Compound; Symmetry; System; Theory; Remark; Result
TiMo2; Fmmm; -; GGA-PBEsol; without LO-TO splitting; highest zone-center phonon frequency 244 cm-1
LaNiSb; F-43m; -; r²SCAN; -; "lattice constant a 6.599 Å; density 7.382 g/cm³; mean distance to the nearest neighbour 2.857 Å"
CaBiN; Pmmn; -; GGA-PBEsol; -; density of states within about 0.2 eV of the Fermi level 0.182 states/eV per atom
V2Co3Ni; Cmmm; at 10 GPa; GGA-PBEsol; -; volume 10 Å³/atom
YAuS2; R-3m; -; GW (G0W0@HSE06); -; calculated smallest direct gap 4.089 eV
Ba2NiGe; Cm; -; r²SCAN; -; volume 36 Å³/atom
MgLaYAl; F-43m; -; rev-vdW-DF2; -; volume 27 Å³/atom
Li2InGaSe4; I-4; at 3 GPa; SCAN+rVV10; -; volume 23 Å³/atom
SnTe2 (tin ditelluride); Fdd2; using the GeTe2 cell parameters; LDA; doubtful: the gap is so narrow that the bands may be crossed or inverted; calculated smallest direct gap 0.202 eV
PtCu; P4mm; -; HSE12; -; density of states within about 0.2 eV of the Fermi level 0.328 states/eV per atom
Sr4Sb2O; I4mm; +2% strain along [001], no Poisson relaxation; r²SCAN; without LO-TO splitting; highest zone-center phonon frequency 288 cm-1
BaAl2PtAu; I4mm; -; MACE-MPA-0 (machine-learned potential); -; "elastic constant C44 33.36 GPa; Poisson's ratio (Hill average) 0.294; longitudinal speed of sound in a polycrystal 3.061 km/s; transverse speed of sound in a polycrystal 1.655 km/s; elastic Debye temperature 192.8 K"